Computed values

Formula  Symmetry  Theory  Remark  Energy of mixing ΔE_mix (reference states: HfZr2Ga2 and TiZr2Ga2, both in space group P4/mbm) [meV atom⁻¹]
HfTiZr4Ga4  P4/m  r2SCAN meta-GGA  doubtful: a missing or small moment may come from starting with too little spin, or none  0.632